With TASK on r²SCAN geometries, we obtain for anatase TiO2 (I41/amd) with Ta on 1.56% of the Ti sites (4.6×10²⁰ cm⁻³) (periodic array of neutral dopants, at the undoped r2SCAN lattice, no spin-orbit coupling) (remark: not checked against measurements) an EF − EC (undoped host with the same number of electrons in jellium) of 0.201 eV. Calculations on MgZnO2:Ce (space group Pmc2₁) with Ce substituting 6.25% of Mg, [Ce_Mg] = 1.3×10²¹ cm⁻³ (ordered alloy supercell, periodic charge-neutral doping, pristine r2SCAN lattice constants, SOC not included) with r2SCAN (remark: not checked against measurements; dopant states pin the Fermi level, so the carrier count is an estimate) yield a Fermi level position above the CBM of 0.970 eV. Calculations on Te-doped InSb (F-43m, 2.3×10²⁰ cm⁻³, 1.56% of Sb sites substituted) (ordered neutral dopants, r2SCAN+rVV10 lattice parameters of the pristine host, spin-orbit coupling neglected) with LAK on r²SCAN geometries (remark: not checked against measurements) yield a rigid-band Fermi level above the CBM of the pristine host at the same electron density of 0.763 eV and a D(EF) for rigid bands of the pure host at matched electron density of 1.9e+21 per eV per cm³. With LAK on r²SCAN geometries, we obtain for diamond (Fd-3m) with As on 0.781% of the C sites (1.4×10²¹ cm⁻³) (periodic array of neutral dopants, at the undoped r2SCAN lattice, no spin-orbit coupling) (remark: not checked against measurements) a rigid-band Fermi level above the CBM of the pristine host at the same electron density of 0.262 eV and a D(EF) for rigid bands of the pure host at matched electron density of 8e+21 per eV per cm³. Calculations on rutile GeO2 (P42/mnm) with H/(H+O) = 1.04% (7.5×10²⁰ cm⁻³) (neutral dopants in a periodic supercell, undoped r2SCAN lattice parameters, without SOC) with r2SCAN (remark: not checked against measurements; the Fermi level is uncertain) yield a Fermi level position above the CBM of 0.699 eV. Calculations on AlAs (space group F-43m) doped with Te to 1.4×10²¹ cm⁻³ (6.25% substitution of As) (neutral dopants in a periodic supercell, undoped r2SCAN lattice parameters, without SOC) with r2SCAN (remark: not checked against measurements) yield a Fermi level position above the CBM of 0.469 eV. With LAK on r²SCAN geometries, we obtain for Zn2SnO4 (P4122) with Ti at 3.12% of the Zn positions and a dopant density of 7.7×10^20 cm^-3 (charge-neutral periodic doping, site bonded to 6 oxygen atoms, cell fixed to the undoped r2SCAN lattice, no spin-orbit interaction) (remark: not checked against measurements) an EF − EC (undoped host with the same number of electrons in jellium) of 0.947 eV. Calculations on P-doped Si3Ge (P-4m2, 0.521% of Si sites substituted, 1.9×10²⁰ cm⁻³) (ordered alloy, periodic neutral dopants, site beside 4 Si, r2SCAN lattice of the undoped material, site symmetry -42m, SOC not included) with LAK on r²SCAN geometries (remark: not checked against measurements; another form is close in energy, and other methods may prefer it; the sampled k-points may miss some valleys) yield a Fermi level position above the CBM of 0.198 eV. Calculations on BP (space group F-43m) doped with Ge to 1.3×10²¹ cm⁻³ (3.12% substitution of B) (neutral dopants in a periodic supercell, undoped r2SCAN lattice parameters, without SOC) with r2SCAN (remark: not checked against measurements) yield a Fermi level position above the CBM of 0.279 eV. Calculations on Si-doped GaSb (F-43m, 5.5×10²⁰ cm⁻³, 3.12% of Ga sites substituted) (ordered neutral dopants, r2SCAN+rVV10 lattice parameters of the pristine host, spin-orbit coupling neglected) with LAK on r²SCAN geometries (remark: not checked against measurements; the sampled k-points may miss some valleys) yield a Fermi level position above the CBM of 0.430 eV. Calculations on InGaZnO4 (R3m) with As on 11.1% of the Zn sites (1.4×10²¹ cm⁻³) (crystal with Ga and Zn in separate layers, periodic array of neutral dopants, at the undoped r2SCAN lattice, site symmetry 1, no spin-orbit coupling) with LAK on r²SCAN geometries (remark: not checked against measurements; another form is close in energy, and other methods may prefer it) yield a rigid-band Fermi level above the CBM of the pristine host at the same electron density of 1.309 eV and a D(EF) for rigid bands of the pure host at matched electron density of 2.1e+21 per eV per cm³. Calculations on wz-CdSe (P6_3mc) with 1.39% I substitution on the Se sublattice, 2.4×10²⁰ cm⁻³ (ordered neutral dopants, r2SCAN+rVV10 lattice parameters of the pristine host, spin-orbit coupling neglected) with LAK on r²SCAN geometries (remark: not checked against measurements) yield a rigid-band Fermi level above the CBM of the pristine host at the same electron density of 0.740 eV and a D(EF) for rigid bands of the pure host at matched electron density of 6.9e+20 per eV per cm³. Calculations on BP (F-43m) with Ge on 6.25% of the B sites (2.7×10²¹ cm⁻³) (periodic array of neutral dopants, at the undoped r2SCAN lattice, no spin-orbit coupling) with r2SCAN (remark: not checked against measurements) yield a rigid-band Fermi level above the CBM of the pristine host at the same electron density of 0.468 eV and a D(EF) for rigid bands of the pure host at matched electron density of 9.4e+21 per eV per cm³. Calculations on MgZnO2:Nb (space group Pmc2₁) with Nb substituting 6.25% of Mg, [Nb_Mg] = 1.3×10²¹ cm⁻³ (ordered alloy supercell, periodic charge-neutral doping, pristine r2SCAN lattice constants, SOC not included) with HSE06 on r²SCAN geometries (remark: not checked against measurements) yield an EF − EC (undoped host with the same number of electrons in jellium) of 1.144 eV. With LAK on r²SCAN geometries, we obtain for Al-doped CdTe (F-43m, 2.3×10²⁰ cm⁻³, 1.56% of Cd sites substituted) (ordered neutral dopants, r2SCAN+rVV10 lattice parameters of the pristine host, spin-orbit coupling neglected) (remark: not checked against measurements) a rigid-band Fermi level above the CBM of the pristine host at the same electron density of 0.747 eV and a D(EF) for rigid bands of the pure host at matched electron density of 7.1e+20 per eV per cm³. Calculations on 2H-WSe2 (P63/mmc) with a substitutional Cl_Se density of 6.7×10²⁰ cm⁻³ (2.08% of the Se sublattice) (bulk layered material, ordered neutral dopants, lattice constants fixed at pristine r2SCAN+rVV10 values, SOC neglected) with HSE06 on r²SCAN+rVV10 geometries (remark: not checked against measurements) yield a rigid-band Fermi level above the CBM of the pristine host at the same electron density of 0.170 eV and a D(EF) for rigid bands of the pure host at matched electron density of 6.3e+21 per eV per cm³. With r2SCAN, we obtain for cubic ZnS (F-43m) with Br at 6.25% of the S positions and a dopant density of 1.6 × 10²¹ /cm³ (neutral dopants in a periodic supercell, undoped r2SCAN lattice parameters, without SOC) (remark: not checked against measurements; the Fermi level is uncertain; the sampled k-points may miss some valleys) a Fermi level position above the CBM of 1.163 eV. Calculations on InGaZnO4 in the R3m structure with 11.1% Lu occupancy of the Zn positions (dopant density 1.4×10²¹ cm⁻³) (Ga and Zn ordered into separate layers, periodic impurities in the neutral charge state, lattice vectors from r2SCAN before doping, SOC off) with TASK on r²SCAN geometries (remark: not checked against measurements) yield a Fermi level position above the CBM of 1.240 eV. With HSE06 on r²SCAN geometries, we obtain for Si-doped Zn2SnO4 (P4122), 6.25% Si_Zn, 1.5×10²¹ cm⁻³ (r2SCAN cell dimensions of the dopant-free crystal, periodic neutral dopants on 4-coordinate sites with O ligands, local point group 2, spin-orbit effects excluded) (remark: not checked against measurements; another form is close in energy, and other methods may prefer it) an EF − EC (undoped host with the same number of electrons in jellium) of 2.069 eV. Calculations on Pb-substituted In2O3 (Ia-3, 1.56% of In atoms replaced, dopant density 4.8×10²⁰ cm⁻³) (r2SCAN cell dimensions of the dopant-free crystal, periodic neutral dopants on 6-coordinate sites with O ligands, local point group 2, spin-orbit effects excluded) with LAK on r²SCAN geometries (remark: not checked against measurements; another form is close in energy, and other methods may prefer it; the Fermi level is uncertain) yield a Fermi level position above the CBM of 0.666 eV. With r2SCAN, we obtain for cubic SrTiO3 (Pm-3m) doped with La on 3.7% of the Sr sites (6.2×10²⁰ cm⁻³) (neutral dopants in a periodic supercell, undoped r2SCAN lattice parameters, without SOC) (remark: not checked against measurements; forms that distort the whole host were lower) an EF − EC (undoped host with the same number of electrons in jellium) of 0.112 eV. Calculations on ZnSe (space group F-43m) doped with Cl to 1.4×10²¹ cm⁻³ (6.25% substitution of Se) (neutral dopants in a periodic supercell, undoped r2SCAN lattice parameters, without SOC) with TASK on r²SCAN geometries (remark: not checked against measurements; the sampled k-points may miss some valleys) yield an EF − EC (undoped host with the same number of electrons in jellium) of 1.226 eV. With LAK on r²SCAN geometries, we obtain for B-doped ZnO (P63mc, 1.39% of Zn sites substituted, 5.9×10²⁰ cm⁻³) (neutral dopants in a periodic supercell, undoped r2SCAN lattice parameters, without SOC) (remark: not checked against measurements) a Fermi level position above the CBM of 0.827 eV. With LAK on r²SCAN geometries, we obtain for GaAlAs2 (P-4m2) with Si on 6.25% of the Al sites (6.8×10²⁰ cm⁻³) (ordered alloy, periodic array of neutral dopants, at the undoped r2SCAN lattice, no spin-orbit coupling) (remark: not checked against measurements; the sampled k-points may miss some valleys) a Fermi level position above the CBM of 0.375 eV.